* rutile GeO2 (space group P42/mnm), neutral O vacancy, 24-atom cell, Ge-rich: PBE E_f 1.90 eV
* C3PbSi3Sn, Sn_Pb⁰ in a sheet, 32 atoms per supercell, pure elements as reference: PBE+D3 (remark: doubtful: it includes the strain energy of another functional's geometry) E_f -0.32 eV